Computed values

According to r2SCAN, for the best-conducting or the mean polarisation, MgHf3N4 (Pm-3m) has a lowest plasmon resonance energy (max-conductivity or avg. polarization) of 2.74 eV.
At the r2SCAN+D4, for the best-conducting or the mean polarisation level, Ag₇Pt₅ (P3̄m1, no. 164) (remark: above a zero of ε1 at 5.97 eV that is too damped to count) shows a lowest plasmon resonance energy (max-conductivity or avg. polarization) of 23.19 eV.
At the r2SCAN+rVV10, for the best-conducting or the mean polarisation level, HgSn2Bi2 (I4/mmm) (remark: above a zero of ε1 at 1.07 eV that is too damped to count) shows a lowest plasmon resonance energy (max-conductivity or avg. polarization) of 12.89 eV.
According to r2SCAN, for the best-conducting or the mean polarisation, AlMn₆Si (P4/mmm, no. 123) (remark: above a zero of ε1 at 0.95 eV that is too damped to count) has a lowest plasmon resonance energy (max-conductivity or avg. polarization) of 18.93 eV.
At the r2SCAN, for the best-conducting or the mean polarisation level, Ir₅Sn₇ (I4mm, no. 107) (remark: above a zero of ε1 at 0.56 eV that is too damped to count) shows a lowest plasmon resonance energy (max-conductivity or avg. polarization) of 17.23 eV.
According to r2SCAN, for the best-conducting or the mean polarisation, V3Co (Pm-3n) (remark: above a zero of ε1 at 0.30 eV that is too damped to count) has a lowest plasmon resonance energy (max-conductivity or avg. polarization) of 11.14 eV.
According to r2SCAN, for the best-conducting or the mean polarisation, TmTaB4 (Pbam) (remark: above a zero of ε1 at 0.98 eV that is too damped to count) has a lowest plasmon resonance energy (max-conductivity or avg. polarization) of 19.87 eV.
At the r2SCAN, for the best-conducting or the mean polarisation level, TaTe5 (Cmcm) (remark: above a zero of ε1 at 1.51 eV that is too damped to count) shows a lowest plasmon resonance energy (max-conductivity or avg. polarization) of 17.82 eV.